Computed values

Task: estimate the r2SCAN result for RuCoNi(100) (I4mm, no. 107) (film thickness 10.2 Å).
Answer: specific surface energy 2.4 J/m^2

Task: estimate the LDA result for In₂GaTe₂Se(100) (I4mm, no. 107) (film thickness 4.2 Å) (remark: doubtful: it includes the strain energy of another functional's geometry).
Answer: specific surface energy 0.3 J/m^2

Q: What does vdW-DF give for θ-Al₂Cu (I4/mcm, no. 140)?
A: The calculated Eg is 0.0 eV.
Experiment gives it a band gap of 0 eV (Al2Cu type, a metal, no gap).

Task: estimate the MACE-MPA-0 (machine-learned potential) result for AgBS₂ (I-42d, no. 122).
Answer: formation energy per atom -0.2 eV per atom